| crystal | space group | functional | mean atomic volume [Å^3/atom] |
|---|---|---|---|
| AlF6V | #148 | DFT (r2SCAN) | 12 |
| Na2MnTeO6 | P21/c | DFT (PBE) | 11 |